First-principles data

| crystal | space group | case | method | remark | result |
|---|---|---|---|---|---|
| TaSi2 | P6222 | interstitial Si | PBEsol + transition-state theory with r2SCAN vibrations | the same calculation in r2SCAN missed its lab check on diffusion in compounds | log10 Dd ∥ c (defect diffusivity in cm²/s, T = 300 °C) -5.4 |
| LuSi | Cmcm | Lu on Si's site paired with one Si vacancy | PBEsol + transition-state theory with r2SCAN vibrations | the same calculation in r2SCAN missed its lab check on diffusion in compounds; a lower path may exist | log10(D_defect,b / cm² s⁻¹) at 300 °C -34.5 |
| Ni vacancy on Al/Ni-terminated D513 Ni2Al3(01-11) | - | ideal cut, lowest-energy termination | RPBE + transition-state theory with r2SCAN vibrations | the same calculation in r2SCAN missed its lab check on pure metals' adatoms; this ideal face wouldn't be stable in equilibrium | log10 D_defect (cm²/s) at 300 °C, ∥ [100] -17.3; log10 surface mass diffusivity δD [cm³/s], stoichiometric crystal, [100] direction, 100 °C -36.4; log10 surface mass diffusivity δD [cm³/s], stoichiometric crystal, [100] direction, 300 °C -26.9; log10 surface mass diffusivity δD [cm³/s], stoichiometric crystal, [100] direction, 400 °C -24.3 |
| Al vacancy on the Al-terminated C15-Al2Sc(111) surface | - | ideal cut, lowest-energy termination | RPBE + transition-state theory with r2SCAN vibrations | the same calculation in r2SCAN missed its lab check on pure metals' adatoms | lg D_defect (D in cm²/s, 300 °C) -6.3; log10(δD_s / cm³ s⁻¹) at 100 °C, stoichiometric crystal -27.8; log10(δD_s / cm³ s⁻¹) at 300 °C, stoichiometric crystal -21.2; log10(δD_s / cm³ s⁻¹) at 400 °C, stoichiometric crystal -19.3 |
| PdSi | Pnma | Si self-interstitial | r2SCAN + transition-state theory with r2SCAN vibrations | this method missed its lab check on diffusion in compounds; its lowest form is Si on Pd's site plus Pd interstitial; a lower path may exist | log10(D_defect,a / cm² s⁻¹) at 300 °C -9.4 |
| ruthenium vacancy on the Al/Ru-terminated (112) face of Ru2Al3 in the Os2Al3 structure | - | ideal cut, lowest-energy termination | r2SCAN + transition-state theory with r2SCAN vibrations | this method missed its lab check on pure metals' adatoms; a lower path may exist; uses lower magnetic states in which it wasn't relaxed; this ideal face wouldn't be stable in equilibrium | base-10 logarithm of the defect diffusion coefficient (cm²/s) across [-110] at 300 °C -33.7 |
| ZrSi2 | Cmcm | Zr_Si-V_Si pair | r2SCAN + transition-state theory with r2SCAN vibrations | this method missed its lab check on diffusion in compounds; a lower path may exist | log10(D_defect,b / cm² s⁻¹) at 300 °C -23.8 |
| NiSi | Pnma | Ni self-interstitial | r2SCAN + transition-state theory with r2SCAN vibrations | this method missed its lab check on diffusion in compounds | log10 Dd ∥ c (defect diffusivity in cm²/s, T = 300 °C) -18.4 |
| RhSi | Pnma | Si self-interstitial | r2SCAN + transition-state theory with r2SCAN vibrations | this method missed its lab check on diffusion in compounds | log10 Dd ∥ c (defect diffusivity in cm²/s, T = 300 °C) -6.3 |
| the Si adatom on Si/Ti-terminated FeB-type TiSi(010) | - | ideal cut | PBEsol + transition-state theory with r2SCAN vibrations | the same calculation in r2SCAN missed its lab check on pure metals' adatoms; this ideal face wouldn't be stable in equilibrium | log10 D_defect (cm²/s) at 300 °C, ∥ [001] -18.0 |
| Ni2Si | Pnma | Ni self-interstitial | r2SCAN + transition-state theory with r2SCAN vibrations | this method missed its lab check on diffusion in compounds | log10(D_defect,b / cm² s⁻¹) at 300 °C -5.1 |
| Si(ads) on the CsCl-type OsSi(110) surface (Os/Si termination) | - | ideal cut | r2SCAN + transition-state theory with r2SCAN vibrations | this method missed its lab check on pure metals' adatoms; this ideal face wouldn't be stable in equilibrium; uses lower magnetic states in which it wasn't relaxed | log10 D_defect (cm²/s) at 300 °C, ∥ [001] -9.3 |
| Ni5Al3 | Cmmm | nickel–aluminum divacancy, with the a axis shorter than b | RPBE + transition-state theory with r2SCAN vibrations | the same calculation in r2SCAN missed its lab check on diffusion in compounds; a lower path may exist | log10 Dd ∥ c (defect diffusivity in cm²/s, T = 300 °C) -11.1 |
| HfAl | Cmcm | Hf_Al-V_Al pair | r2SCAN + transition-state theory with r2SCAN vibrations | this method missed its lab check on diffusion in compounds; uses lower magnetic states in which it wasn't relaxed | log10 Dd ∥ c (defect diffusivity in cm²/s, T = 300 °C) -11.7 |
| Si(ads) on the Fe2P-type Pd2Si(10-10) surface (Pd/Si termination) | - | ideal cut, lowest-energy termination | RPBE + transition-state theory with r2SCAN vibrations | the same calculation in r2SCAN missed its lab check on pure metals' adatoms; the vibrations may not be converged with the k-points; the crystal distorts easily, so it may depend on the cell; may be far off, as the crystal is nearly unstable | log10 D_defect (cm²/s) at 300 °C, ∥ [001] -8.1; log10 surface mass diffusivity δD [cm³/s], stoichiometric crystal, [001] direction, 100 °C -29.9; log10 surface mass diffusivity δD [cm³/s], stoichiometric crystal, [001] direction, 300 °C -23.5; log10 surface mass diffusivity δD [cm³/s], stoichiometric crystal, [001] direction, 400 °C -21.8 |
| Al adatom on the CsCl-type RhAl(210) surface with Al termination | - | ideal cut, lowest-energy termination | r2SCAN + transition-state theory with r2SCAN vibrations | this method missed its lab check on pure metals' adatoms; uses lower magnetic states in which it wasn't relaxed | base-10 logarithm of the defect diffusion coefficient (cm²/s) across [001] at 300 °C -11.6; log10 [δ_sD_s (cm³/s)] across [001], 100 °C, stoichiometric compound -43.0; log10 [δ_sD_s (cm³/s)] across [001], 300 °C, stoichiometric compound -31.0; log10 [δ_sD_s (cm³/s)] across [001], 400 °C, stoichiometric compound -27.7 |
| HfSi2 | Cmcm | Hf-Si divacancy | PBEsol + transition-state theory with r2SCAN vibrations | the same calculation in r2SCAN missed its lab check on diffusion in compounds; a lower path may exist | log10(D_defect,a / cm² s⁻¹) at 300 °C -21.6 |
| Os2Al3 | I4/mmm | osmium–aluminum divacancy | PBEsol + transition-state theory with r2SCAN vibrations | the same calculation in r2SCAN missed its lab check on diffusion in compounds; a lower path may exist; uses lower magnetic states in which it wasn't relaxed; an unusually small prefactor, for which the harmonic approximation is untested | log10 Dd ∥ c (defect diffusivity in cm²/s, T = 300 °C) -35.8 |
| Al vacancy on Al-terminated L12 Al3Sc(110) | - | ideal cut, lowest-energy termination | r2SCAN + transition-state theory with r2SCAN vibrations | this method missed its lab check on pure metals' adatoms | log10 D_defect (cm²/s) at 300 °C, ∥ [001] -8.7; log10 surface mass diffusivity δD [cm³/s], stoichiometric crystal, [001] direction, 100 °C -26.0; log10 surface mass diffusivity δD [cm³/s], stoichiometric crystal, [001] direction, 300 °C -20.2; log10 surface mass diffusivity δD [cm³/s], stoichiometric crystal, [001] direction, 400 °C -18.6 |
| HfSi | Pnma | Hf_Si-V_Si pair | r2SCAN + transition-state theory with r2SCAN vibrations | this method missed its lab check on diffusion in compounds; uses lower magnetic states in which it wasn't relaxed | log10 Dd ∥ c (defect diffusivity in cm²/s, T = 300 °C) -32.2 |
| atomic La adsorbed on the Si-terminated (112) facet of LaSi2 (structure type ThSi2) | - | ideal cut, lowest-energy termination | r2SCAN + transition-state theory with r2SCAN vibrations | this method missed its lab check on pure metals' adatoms; uses lower magnetic states in which it wasn't relaxed; this ideal face wouldn't be stable in equilibrium | base-10 logarithm of the defect diffusion coefficient (cm²/s) across [-110] at 300 °C -11.3; log10 [δ_sD_s (cm³/s)] across [-110], 100 °C, stoichiometric compound -65.7; log10 [δ_sD_s (cm³/s)] across [-110], 300 °C, stoichiometric compound -45.9; log10 [δ_sD_s (cm³/s)] across [-110], 400 °C, stoichiometric compound -40.4 |
| Al3V | I4/mmm | vanadium self-interstitial, D022 structure | RPBE + transition-state theory with r2SCAN vibrations | the same calculation in r2SCAN missed its lab check on diffusion in compounds; a lower path may exist | base-10 logarithm of the point-defect diffusivity (cm²/s) at 300 °C for migration within the basal plane -8.9 |
| Al3Ni | Pnma | Al on Ni's site paired with one Ni vacancy | r2SCAN + transition-state theory with r2SCAN vibrations | this method missed its lab check on diffusion in compounds; a lower path may exist | log10(D_defect,b / cm² s⁻¹) at 300 °C -20.9 |
| Al3Ir | P6_3/mmc | vacancy on the Al sublattice | RPBE + transition-state theory with r2SCAN vibrations | the same calculation in r2SCAN missed its lab check on diffusion in compounds; the crystal distorts easily, so it may depend on the cell | log10 Dd ∥ c (defect diffusivity in cm²/s, T = 300 °C) -9.1 |
| Ru adatom on RuSi(211) (CsCl prototype, Ru/Si termination) | - | ideal cut | r2SCAN + transition-state theory with r2SCAN vibrations | this method missed its lab check on pure metals' adatoms; its lowest form is Ru on Si's site plus Si adatom; may include the magnetism of the slab's underside; uses lower magnetic states in which it wasn't relaxed; this ideal face wouldn't be stable in equilibrium | log10 D_defect (cm²/s) at 300 °C, ∥ [01-1] -17.2; log10 surface mass diffusivity δD [cm³/s], stoichiometric crystal, [01-1] direction, 100 °C -62.6; log10 surface mass diffusivity δD [cm³/s], stoichiometric crystal, [01-1] direction, 300 °C -44.0; log10 surface mass diffusivity δD [cm³/s], stoichiometric crystal, [01-1] direction, 400 °C -38.9 |
| AuAl | P21/m | Al on Au's site paired with one Au vacancy, cell with β = 92° | PBEsol + transition-state theory with r2SCAN vibrations | the same calculation in r2SCAN missed its lab check on diffusion in compounds; a lower path may exist | log10(D_defect,b / cm² s⁻¹) at 300 °C -10.3 |
| Ru | P6_3/mmc | single vacancy | RPBE + transition-state theory with r2SCAN vibrations | the same calculation in r2SCAN missed its lab check on diffusion in compounds, but not in pure metals | base-10 logarithm of the point-defect diffusivity (cm²/s) at 300 °C for migration within the basal plane -20.2 |
| CaSi | Cmcm | Ca_Si-V_Si pair | PBEsol + transition-state theory with r2SCAN vibrations | the same calculation in r2SCAN missed its lab check on diffusion in compounds; a lower path may exist | log10(D_defect,b / cm² s⁻¹) at 300 °C -26.8 |
| Pt2Si | I4/mmm | vacancy on the Si sublattice | r2SCAN + transition-state theory with r2SCAN vibrations | this method missed its lab check on diffusion in compounds; a lower path may exist | log10 Dd ∥ c (defect diffusivity in cm²/s, T = 300 °C) -33.4 |
| Zr2Si | I4/mcm | vacancy on the Si sublattice | RPBE + transition-state theory with r2SCAN vibrations | the same calculation in r2SCAN missed its lab check on diffusion in compounds | log10 Dd ∥ c (defect diffusivity in cm²/s, T = 300 °C) -14.8 |
| surface vacancy on fcc Ir(331) | - | ideal cut | r2SCAN + transition-state theory with r2SCAN vibrations | this method missed its lab check on pure metals' adatoms | log10 D_defect (cm²/s) at 300 °C, ∥ [-110] -18.0; log10 of the surface mass-transport diffusivity δD (cm³/s) at 100 °C along [-110] -45.0; log10 of the surface mass-transport diffusivity δD (cm³/s) at 300 °C along [-110] -32.6; log10 of the surface mass-transport diffusivity δD (cm³/s) at 400 °C along [-110] -29.2 |
| silicon vacancy on the Sc/Si-terminated (010) face of ScSi in the CrB structure | - | ideal cut, lowest-energy termination | RPBE + transition-state theory with r2SCAN vibrations | the same calculation in r2SCAN missed its lab check on pure metals' adatoms; uses lower magnetic states in which it wasn't relaxed | base-10 logarithm of the defect diffusion coefficient (cm²/s) across [001] at 300 °C -26.2; log10 [δ_sD_s (cm³/s)] across [001], 100 °C, stoichiometric compound -69.9; log10 [δ_sD_s (cm³/s)] across [001], 300 °C, stoichiometric compound -48.2; log10 [δ_sD_s (cm³/s)] across [001], 400 °C, stoichiometric compound -42.2 |